| Compound | Space group | Case | Theory | N(E) within ~0.2 eV of EF [states/eV per atom] | Average Fermi velocity [10⁵ m/s] | Spin polarisation of the electronic states near the Fermi level [%] | Largest on-site spin moment [μ_B] |
|---|---|---|---|---|---|---|---|
| FePt2Hg | P4/mmm | on the lattice of FePt2Zn | r²SCAN | 0.525 | 5.223 | -63.01 | 3.260 |